Calculated properties

When the reaction TiCpCl3* → TiCl3* + (Cp)* on Si/Ti-terminated C54-TiSi2(131) (axes a < b < c) is calculated with rev-vdW-DF2 (remark: it probably has a faster way to split; DFT didn't follow the whole path), the titanium-carbon distance in the activated complex (bond being broken) is 3.60 Å, the magnitude of the TS imaginary frequency with the slab atoms held fixed is 46 cm⁻¹, the net Bader charge of the adsorbate at the transition state is -0.95 e and the zero-point energy contribution to the forward activation barrier is -0.09 eV.

When the reaction TiCpCl3* + H* → TiCl3* + CpH* on Si/Ti-terminated Ti5Si3(0001) is calculated with rev-vdW-DF2 (remark: the program warned about an electronic state; a much lower path may exist; DFT didn't follow the whole path), the titanium-carbon distance in the activated complex (bond being broken) is 2.26 Å, the C-H separation at the saddle point for the nascent bond is 3.73 Å, the magnitude of the TS imaginary frequency with the slab atoms held fixed is 107 cm⁻¹, the net Bader charge of the adsorbate at the transition state is -1.47 e and the zero-point energy contribution to the forward activation barrier is -0.08 eV.